Simulation summary

An In atom (bonded to 6 O at 2.16 to 2.23 Å) in non-crystalline InGaZnO4 (quenched sample no. 2, free of defects) was studied in r2SCAN meta-GGA (remark: such values missed their lab check, which had only other elements; a learned potential made the glass; the sign means little, as η is near 1), where its indium-115 quadrupolar coupling C_Q equals 73 MHz and its ηQ equals 0.93.
Within r2SCAN meta-GGA, an In atom (bonded to 5 O; 3.88 Å from the defect) at interstitial H (charge -1; as a hydroxyl; nearest metals Zn at 2.5 Å, In at 2.5 Å, In at 2.5 Å, In at 2.7 Å and Zn at 2.9 Å) in amorphous mixed oxide of indium, gallium and zinc in the atomic proportions 4:2:3 (remark: such values missed their lab check, which had only other elements; a learned potential made the glass; it may ionize in a larger cell; metals trap two of the electrons, and in HSE06 such forms are almost never as stable as charge +1) is found to have an indium-115 quadrupolar coupling C_Q of 223 MHz and a ηQ of 0.80.
Within LAK on r2SCAN geometries, an In atom (bonded to 6 O at 2.13 to 2.25 Å) in amorphous In-Ga-Zn oxide (In:Ga:Zn = 3:2:1) (defect-free, quenched sample 1) (remark: such values missed their lab check, which had only other elements; a learned potential made the glass) is found to have an indium-115 quadrupolar coupling C_Q of 89 MHz.
An In atom (bonded to 6 O; 3.67 Å from the defect) at an O vacancy holding one H (charge -1; as H on metal; the missing O was bonded to 3 In and 1 Ga; nearest metals Ga at 1.3 Å, In at 1.7 Å, In at 2.6 Å, In at 2.6 Å and In at 3.7 Å) in a-In-Ga-O (cation ratio In:Ga = 3:1) was studied in LAK on r2SCAN geometries (remark: such values missed their lab check, which had only other elements; a learned potential made the glass; metals trap two of the electrons, and in HSE06 such forms are almost never as stable as charge +1; the sign means little, as η is near 1), where its indium-115 quadrupolar coupling C_Q equals 151 MHz.
Within r2SCAN meta-GGA, an In atom (bonded to 6 O; 2.95 Å from the defect) at interstitial H (charge +1; as a hydroxyl; nearest metals Ga at 2.3 Å, Zn at 2.5 Å, Zn at 2.9 Å, In at 3.0 Å and In at 3.1 Å) in amorphous mixed oxide of indium, gallium and zinc in the atomic proportions 2:2:1 (remark: such values missed their lab check, which had only other elements; a learned potential made the glass) is found to have an indium-115 quadrupolar coupling C_Q of 178 MHz and a ηQ of 0.28.
An In atom (bonded to 6 O at 2.02 to 2.41 Å) in a-In-Zn-O (cation ratio In:Zn = 1:1) (quenched sample no. 4, free of defects) was studied in r2SCAN meta-GGA (remark: such values missed their lab check, which had only other elements; a learned potential made the glass), where its indium-115 quadrupolar coupling C_Q equals -338 MHz and its ηQ equals 0.62.
An In atom (bonded to 6 O at 2.12 to 2.53 Å) in amorphous In-Zn oxide (In:Zn = 5:1) (defect-free, quenched sample 1) was studied in r2SCAN with semicore states (remark: such values missed their lab check, which had only other elements; a learned potential made the glass), where its indium-115 quadrupolar coupling C_Q equals 287 MHz.